At the r²SCAN+rVV10 level, Cu2FP (space group P-1, triclinic) shows a volume of 12.9 Å³ per atom.